Computed values

a calculation of effective masses (r2SCAN on HSE06's structure, without spin-orbit coupling) predicts that MgTiN2 [Pmmn] has a hole mass in the heaviest direction of 2.00 mₑ, a holes' distance to the next band at their edge of 0.00 eV, an electrons' least distance to the next band, among the states near their edge of 0.36 eV and a holes' least distance to the next band, among the states near their edge of 0.00 eV.
DFT (r2SCAN) gives Zn3(BO3)2 [Pnnm] a hole mass in the heaviest direction of 4.32 mₑ, a holes' distance to the next band at their edge of 0.67 eV, an electrons' least distance to the next band, among the states near their edge of 1.48 eV, a holes' least distance to the next band, among the states near their edge of 0.47 eV, a distance from the electrons' edge to the other spin's of 0.00 eV and a distance from the holes' edge to the other spin's of 0.00 eV.
r2SCAN+rVV10 predicts that Cs3Mn2GeCl9 [P-3m1] has a hole mass in the heaviest direction of 3.17 mₑ, a holes' distance to the next band at their edge of 0.71 eV, an electrons' least distance to the next band, among the states near their edge of 0.20 eV, a holes' least distance to the next band, among the states near their edge of 0.61 eV, a distance from the electrons' edge to the other spin's of 0.00 eV and a distance from the holes' edge to the other spin's of 0.00 eV.
r2SCAN+rVV10 gives BaHBr [P4/nmm] a hole mass in the heaviest direction of 2.59 mₑ, a holes' distance to the next band at their edge of 0.94 eV, an electrons' least distance to the next band, among the states near their edge of 1.06 eV, a holes' least distance to the next band, among the states near their edge of 0.70 eV, a mean mass of the heavier carrier of 1.12 mₑ and a ratio of the heavier carrier's mean mass to the lighter one's of 2.17.
r2SCAN+rVV10 gives BiTe2Br4 [P-1] a hole mass in the heaviest direction of 6.99 mₑ, a holes' distance to the next band at their edge of 0.18 eV, an electrons' least distance to the next band, among the states near their edge of 0.99 eV, a holes' least distance to the next band, among the states near their edge of 0.01 eV, a greatest mass of either carrier in any direction of 21.12 mₑ and a greater of the two carriers' density-of-states masses of 6.84 mₑ.
r2SCAN+rVV10 predicts that Cs2NaBiBr6 [Fm-3m] has a hole mass in the heaviest direction of 2.35 mₑ, a holes' distance to the next band at their edge of 0.55 eV, an electrons' least distance to the next band, among the states near their edge of 0.91 eV, a holes' least distance to the next band, among the states near their edge of 0.21 eV, a greatest mass of either carrier in any direction of 2.35 mₑ and a greater of the two carriers' density-of-states masses of 7.51 mₑ.
r2SCAN+rVV10 predicts that LiYZnPo3 [Cmc2_1] has a hole mass in the heaviest direction of 1.71 mₑ, a holes' distance to the next band at their edge of 0.08 eV, an electrons' least distance to the next band, among the states near their edge of 0.13 eV and a holes' least distance to the next band, among the states near their edge of 0.04 eV.
DFT (r2SCAN) gives dolomite-type MgSn(BO3)2 a hole mass in the heaviest direction of 12.06 mₑ, a holes' distance to the next band at their edge of 0.19 eV, an electrons' least distance to the next band, among the states near their edge of 2.70 eV, a holes' least distance to the next band, among the states near their edge of 0.00 eV, a distance from the electrons' edge to the other spin's of 0.00 eV and a distance from the holes' edge to the other spin's of 0.00 eV.
DFT (r2SCAN) predicts that SiI [P6_3/mmc] has a hole mass in the heaviest direction of 1.24 mₑ, a holes' distance to the next band at their edge of 0.00 eV, an electrons' least distance to the next band, among the states near their edge of 0.00 eV, a holes' least distance to the next band, among the states near their edge of 0.00 eV and a mean electron mass within the layers in r2SCAN of 0.25 mₑ.
r2SCAN+rVV10 gives NaBaSb [Pnma] a hole mass in the heaviest direction of 1.20 mₑ, a holes' distance to the next band at their edge of 0.02 eV, an electrons' least distance to the next band, among the states near their edge of 0.36 eV, a holes' least distance to the next band, among the states near their edge of 0.00 eV and a mean mass of the heavier carrier of 0.74 mₑ.
a calculation of effective masses (r2SCAN on HSE06+D3's structure, without spin-orbit coupling) gives Hf3Se2S7 [P-1] a hole mass in the heaviest direction of 2.78 mₑ, a holes' distance to the next band at their edge of 0.20 eV, an electrons' least distance to the next band, among the states near their edge of 0.05 eV, a holes' least distance to the next band, among the states near their edge of 0.02 eV, a distance from the electrons' edge to the other spin's of 0.00 eV and a distance from the holes' edge to the other spin's of 0.00 eV.
DFT (r2SCAN) predicts that Na3SbS3 [R3m] has a hole mass in the heaviest direction of 3.45 mₑ, a holes' distance to the next band at their edge of 0.64 eV, an electrons' least distance to the next band, among the states near their edge of 0.36 eV, a holes' least distance to the next band, among the states near their edge of 0.31 eV, a distance from the electrons' edge to the other spin's of 0.00 eV and a distance from the holes' edge to the other spin's of 0.00 eV.
DFT (r2SCAN) gives Ag2MgSe2 [P-3m1] a hole mass in the heaviest direction of 1.15 mₑ, a holes' distance to the next band at their edge of 0.30 eV, an electrons' least distance to the next band, among the states near their edge of 2.78 eV, a holes' least distance to the next band, among the states near their edge of 0.13 eV, a distance from the electrons' edge to the other spin's of 0.00 eV and a distance from the holes' edge to the other spin's of 0.00 eV.
r2SCAN+rVV10 gives InSe [Pnnm] a hole mass in the heaviest direction of 0.76 mₑ, a holes' distance to the next band at their edge of 0.81 eV, an electrons' least distance to the next band, among the states near their edge of 0.82 eV, a holes' least distance to the next band, among the states near their edge of 0.52 eV, a distance from the electrons' edge to the other spin's of 0.00 eV and a distance from the holes' edge to the other spin's of 0.00 eV. As measured, InSe (γ, R3m) has a hole mass of 0.17 m_e (along c, photoluminescence).
r2SCAN+rVV10 predicts that BaMn2As2 [I4/mmm] has a hole mass in the heaviest direction of 1.88 mₑ, a holes' distance to the next band at their edge of 0.21 eV, an electrons' least distance to the next band, among the states near their edge of 0.05 eV, a holes' least distance to the next band, among the states near their edge of 0.11 eV, a distance from the electrons' edge to the other spin's of 0.00 eV and a distance from the holes' edge to the other spin's of 0.00 eV.
DFT (r2SCAN) gives GaAsO4 [I-4] a hole mass in the heaviest direction of 7.67 mₑ, a holes' distance to the next band at their edge of 0.25 eV, a least vertical distance from the electrons' band to the next, near its edge of 4.36 eV and a holes' least distance to the next band, among the states near their edge of 0.00 eV.
DFT (r2SCAN) gives spinel CdGa2O4 [Fd-3m] a hole mass in the heaviest direction of 1.72 mₑ, a holes' distance to the next band at their edge of 0.31 eV, an electrons' least distance to the next band, among the states near their edge of 4.22 eV and a holes' least distance to the next band, among the states near their edge of 0.00 eV.
DFT (r2SCAN) predicts that cubic CsSnI3 [Pm-3m] has a hole mass in the heaviest direction of 0.054 mₑ and a holes' distance to the next band at their edge of 2.00 eV.
r2SCAN+rVV10 predicts that NbSe2Br2 [C2/m] has a hole mass in the heaviest direction of 5.47 mₑ, a holes' distance to the next band at their edge of 1.05 eV, an electrons' least distance to the next band, among the states near their edge of 0.63 eV, a holes' least distance to the next band, among the states near their edge of 0.79 eV, an electron mass in the lightest direction within the layers of 0.46 mₑ and a ratio of the heaviest to the lightest electron mass within the layers of 14.2.
DFT (r2SCAN) predicts that CaSnN2 [R-3m] has a hole mass in the heaviest direction of 0.89 mₑ, a holes' distance to the next band at their edge of 0.48 eV, a least vertical distance from the electrons' band to the next, near its edge of 2.24 eV, a holes' least distance to the next band, among the states near their edge of 0.00 eV, a distance from the electrons' edge to the other spin's of 0.00 eV and a distance from the holes' edge to the other spin's of 0.00 eV.
r2SCAN+rVV10 predicts that CuI [P-3m1] has a hole mass in the heaviest direction of 2.99 mₑ, a holes' distance to the next band at their edge of 0.00 eV, an electrons' least distance to the next band, among the states near their edge of 1.33 eV, a holes' least distance to the next band, among the states near their edge of 0.00 eV and a mean electron mass within the layers of 0.31 mₑ. As measured, CuI (F-43m) has a hole mass of 1.4 m_e (from emission band temperature shift, exciton-electron collision emission).
r2SCAN+rVV10 gives hexagonal antiperovskite Ba3SbN a hole mass in the heaviest direction of 0.51 mₑ, a holes' distance to the next band at their edge of 0.22 eV, an electrons' least distance to the next band, among the states near their edge of 0.00 eV, a holes' least distance to the next band, among the states near their edge of 0.15 eV and a limited density-of-states mass of the electrons of 0.75 mₑ.
r2SCAN+rVV10 predicts that GeSiCl [P-3m1] has a hole mass in the heaviest direction of 12.48 mₑ, a holes' distance to the next band at their edge of 0.00 eV, an electrons' least distance to the next band, among the states near their edge of 0.35 eV, a holes' least distance to the next band, among the states near their edge of 0.00 eV and a mean electron mass within the layers of 0.22 mₑ.
DFT (r2SCAN) gives SrPbS2 [P4/mmm] a hole mass in the heaviest direction of 0.19 mₑ, a holes' distance to the next band at their edge of 1.66 eV, an electrons' least distance to the next band, among the states near their edge of 0.38 eV, a holes' least distance to the next band, among the states near their edge of 1.56 eV and a mean mass of the heavier carrier in r2SCAN of 0.20 mₑ.
r2SCAN+rVV10 predicts that NaPaN2 [R-3m] has a hole mass in the heaviest direction of 3.72 mₑ, a holes' distance to the next band at their edge of 0.26 eV, an electrons' least distance to the next band, among the states near their edge of 0.84 eV and a holes' least distance to the next band, among the states near their edge of 0.19 eV.
r2SCAN+rVV10 predicts that Cs2HfI6 [P-3m1] has a hole mass in the heaviest direction of 1.55 mₑ, a holes' distance to the next band at their edge of 0.21 eV, an electrons' least distance to the next band, among the states near their edge of 0.00 eV, a holes' least distance to the next band, among the states near their edge of 0.00 eV, a distance from the electrons' edge to the other spin's of 0.00 eV and a distance from the holes' edge to the other spin's of 0.00 eV.
r2SCAN+rVV10 gives CuTe2Cl [P2_1/c] a hole mass in the heaviest direction of 3.45 mₑ, a holes' distance to the next band at their edge of 0.11 eV, an electrons' least distance to the next band, among the states near their edge of 0.33 eV, a holes' least distance to the next band, among the states near their edge of 0.00 eV and a limited density-of-states mass of the electrons of 0.73 mₑ.
DFT (r2SCAN) predicts that CaMn2Sb2 [P-3m1] has a hole mass in the heaviest direction of 1.21 mₑ, a holes' distance to the next band at their edge of 0.00 eV, an electrons' least distance to the next band, among the states near their edge of 0.66 eV and a holes' least distance to the next band, among the states near their edge of 0.00 eV.
DFT (r2SCAN) predicts that Ba2NbSbO6 [R3] has a hole mass in the heaviest direction of 0.95 mₑ, a holes' distance to the next band at their edge of 2.05 eV, an electrons' least distance to the next band, among the states near their edge of 0.29 eV and a holes' least distance to the next band, among the states near their edge of 1.78 eV.
DFT (r2SCAN) predicts that Al4CO4 [Cm] has a hole mass in the heaviest direction of 8.74 mₑ, a holes' distance to the next band at their edge of 0.87 eV, an electrons' least distance to the next band, among the states near their edge of 2.60 eV and a holes' least distance to the next band, among the states near their edge of 0.78 eV.
r2SCAN+rVV10 predicts that Sr2PbSe3 [P-3m1] has a hole mass in the heaviest direction of 0.71 mₑ, a holes' distance to the next band at their edge of 0.54 eV, an electrons' least distance to the next band, among the states near their edge of 1.26 eV, a holes' least distance to the next band, among the states near their edge of 0.46 eV, a distance from the electrons' edge to the other spin's of 0.00 eV and a distance from the holes' edge to the other spin's of 0.00 eV.
r2SCAN+rVV10 gives TlVO3 [R-3] a hole mass in the heaviest direction of 1.54 mₑ, a holes' distance to the next band at their edge of 1.79 eV, an electrons' least distance to the next band, among the states near their edge of 0.13 eV, a holes' least distance to the next band, among the states near their edge of 1.68 eV, a distance from the electrons' edge to the other spin's of 0.00 eV and a distance from the holes' edge to the other spin's of 0.00 eV.